Calculated properties

Crystal & Symmetry & System & Method & Remark & Result \\
\hline
Ti3Mo2Ni & P4/mmm & - & r2SCAN & - & density of states N(E) averaged over approximately EF ± 0.4 eV 1.053 states/eV per atom \\
Mg3ZnIn2 intermetallic & No. 123 & - & PBEsol & - & B0 48 GPa \\
lanthanum platinum indium silicide La2Pt3InSi4 & No. 21 & arsenic-for-silicon substitution (As_Si) (site 3 of 3), 1 of 12 replaced & rev-vdW-DF2 & - & density of states N(E) averaged over approximately EF ± 0.4 eV 0.293 states/eV per atom \\
TaPd3 intermetallic & No. 59 & (100) face, 6.8 Å thick layer & r2SCAN+SOC & - & electron work function 4.78 eV \\
Nb2MoCu intermetallic & No. 123 & neutral copper antisite on the niobium site (Cu_Nb), 32-atom host supercell, chemical potentials taken from the elemental phases & WC & doubtful: it includes the strain energy of another functional's geometry & defect formation energy 1.08 eV \\
CoAsO4 & Imma & (110) surface, 10.0 Å film & PET-OMat-S (machine-learned potential) & - & E_surf 0.73 J m⁻² \\
Cu6Zn intermetallic & No. 148 & (10-11) face, 4.2 Å thick layer & PBEsol & - & electron work function 4.35 eV \\
indium gallium nitride In3Ga2N5 & No. 8 & neutral indium vacancy (V_In) (site 1 of 3), 30-atom host supercell, chemical potentials taken from the elemental phases & GAM & doubtful: it includes the strain energy of another functional's geometry & defect formation energy 5.05 eV \\